compound, space group, case, functional, remark, result
monoclinic ordered In1.5Al0.5BSb3, "P2, no. 3", "tin-for-antimony substitution (next to 1 B), 1 in 12", vdW-DF-C09, doubtful: it includes the strain energy of another functional's geometry, substitution energy 0.34 eV
orthorhombic CuNiCo (100) surface, "Imm2, no. 44", 3.7 Å film, PET-OMat-S (machine-learned potential), -, surface formation energy 2.19 J/m2
GaAlBi2, P3m1, "(11-20) surface, 4.5 Å film", PBE+D3, -, CBM depth below vacuum 3.62 eV
tetragonal Ag3Co3Fe2, "P4mm, no. 99", -, PET-OMat-S (machine-learned potential), -, modulus of rigidity (Hill average) 42.74 GPa; Young's modulus E in the Hill approximation 114.7 GPa; c11 159.8 GPa; c12 98.52 GPa; c13 107.3 GPa; c33 142.3 GPa